DFT results

At the r2SCAN meta-GGA level, Np2Ce2N7 (space group Fd-3m) shows a mean net atomic charge of Ce from Bader analysis of 2.14 e, a mean net atomic charge of Np from Bader analysis of 2.42 e and a mean net atomic charge of N from Bader analysis of -1.30 e. At the r2SCAN meta-GGA level, CuY2Ca (space group P4/mmm) shows a principal EFG component Vzz at the Cu site of 0.87 ×10²¹ V/m², a ηQ(Cu) of 0.00, a Cu quadrupolar coupling magnitude of 4.63 MHz and a highest Cu NQR frequency of 2.32 MHz.